Simulation summary

formula; case; theory; remark; result
adsorbate-free Ir (111) facet; Si atom (bonded to 2 H and 2 N) of intact adsorbed SiH2(NEt2)2, coverage 0.63 per nm²; r²SCAN+rVV10; at best metastable, as a reacted form is lower; "bond length Si-H 1.48 Å; shortest bond length Si-N 1.73 Å; longest bond length Si-N 1.75 Å; height above the adsorbate-free surface's top heavy atom 4.5 Å"
reaction Al(C2H5)(Cp)* → Al(C2H5)* + (Cp)* on Al/Cu-terminated θ-CuAl2(101); -; RPBE//rev-vdW-DF2; -; activation barrier from the adsorbed reactant 0.14 eV